compound, system, theory, remark, E_onset(with defect) − E_onset(without defect) for the same atom's O K-edge absorption [eV], "O K-edge XANES centroid shift (same atom, with defect minus without) [eV]"
reduced-density amorphous InGaZnO4 (ρ = 4.75 g cm⁻³), "O atom (neighbours Ga at 1.80 Å (which has 3 O), Ga at 1.86 Å (4 O), Zn at 2.01 Å (4 O); 2.18 Å from the defect) at an O vacancy (charge +2; the missing O was bonded to 1 In, 1 Ga and 1 Zn; nearest metals Zn at 1.9 Å, In at 2.2 Å, Ga at 2.5 Å, Ga at 3.2 Å and Ga at 3.3 Å)", r²SCAN with half a core hole, such values missed their lab check; a learned potential made the glass, 0.15, 0.03